Simulation summary

According to SevenNet-0 (machine-learned potential), YMn3Al2Ga2O12 in C2/m (remark: not the ground state) has a V/N of 10 Å³ per atom. According to MACE-MPA-0 (machine-learned potential), NiAu<sub>5</sub>In<sub>4</sub> in C2/m has a V/N of 21 Å³ per atom. At the HSE06 hybrid DFT level, Sr<sub>2</sub>TeH<sub>2</sub> in C2/m shows a V/N of 23 Å³ per atom. According to MACE-MPA-0+D3(BJ) (machine-learned potential), Y2STeSe in Cm, No. 8 has a V/N of 28 Å³ per atom.